Simulation summary

## Cd1 Cl5 Mn1 Na1 [C2/c]
r2SCAN+U+rVV10 results
Mn–Cl nearest-neighbor distance: 2.35 Å
Cd–Cl nearest-neighbor distance: 2.57 Å
Na–Cl nearest-neighbor distance: 2.77 Å

## Ag1 Al4 Ba3 [Pmmn]
r2SCAN results
Al–Al nearest-neighbor distance: 2.71 Å
Ag–Al nearest-neighbor distance: 2.72 Å
Ba–Ag nearest-neighbor distance: 3.25 Å

## Pa6CCl15 [I4mm]
r2SCAN+rVV10 results
Pa–C nearest-neighbor distance: 2.49 Å
Pa–Cl nearest-neighbor distance: 2.69 Å

## Ca2PdCu4As3 [P-4m2]
r2SCAN results
Cu–As nearest-neighbor distance: 2.33 Å
Pd–Cu nearest-neighbor distance: 2.49 Å
Ca–As nearest-neighbor distance: 3.12 Å

## Br1 Cl4 Co1 Ga1 [P-1]
r2SCAN+U+rVV10 results
Ga–Cl nearest-neighbor distance: 2.13 Å
Co–Cl nearest-neighbor distance: 2.33 Å
Co–Br nearest-neighbor distance: 2.41 Å

## Ag1 Cd1 Cl4 Rb1 [P21/m]
r2SCAN+rVV10 results
Cd–Cl nearest-neighbor distance: 2.43 Å
Ag–Cl nearest-neighbor distance: 2.57 Å
Rb–Cl nearest-neighbor distance: 3.26 Å

## C16H8F6O2 [P21/c]
r2SCAN+rVV10 results
H–O nearest-neighbor distance: 0.98 Å
C–H nearest-neighbor distance: 1.08 Å
C–C nearest-neighbor distance: 1.21 Å
C–F nearest-neighbor distance: 1.35 Å
C–O nearest-neighbor distance: 1.35 Å

## LaHfGe [I4/mmm]
r2SCAN results
Hf–Ge nearest-neighbor distance: 2.89 Å
La–Ge nearest-neighbor distance: 3.19 Å

## F1 K6 O3 [P21/m]
r2SCAN results
K–O nearest-neighbor distance: 2.57 Å
K–F nearest-neighbor distance: 2.73 Å

## SrCu4Al2 [I4/mcm]
r2SCAN results
Cu–Cu nearest-neighbor distance: 2.45 Å
Cu–Al nearest-neighbor distance: 2.55 Å
Sr–Cu nearest-neighbor distance: 3.07 Å

## Np2 Pu1 Rb3 Se6 [C2/m]
r2SCAN+rVV10 results
Pu–Se nearest-neighbor distance: 2.94 Å
Np–Se nearest-neighbor distance: 2.95 Å
Rb–Se nearest-neighbor distance: 3.43 Å

## Hf1 O6 Pt1 Sr2 [P21/c]
r2SCAN results
Pt–O nearest-neighbor distance: 2.01 Å
Hf–O nearest-neighbor distance: 2.06 Å
Sr–O nearest-neighbor distance: 2.55 Å